Computed values

We ran DFT-HSE06 on tetragonal Cd2MgS2Se [#107] and found that its theoretical smallest valence-to-conduction band gap at the same k-point is 2.403 eV.
We ran r²SCAN-L on ZnAl2Se4 [R-3m] (+2% biaxial strain in the (0001) plane) and found that its theoretical smallest valence-to-conduction band gap at the same k-point is 1.378 eV. Experiment gives unstrained ZnAl2Se4 (I-4) a band gap of 3.68 eV (single crystal, 10 K, direct, from A exciton series limit, E||c, excitonic reflection spectra).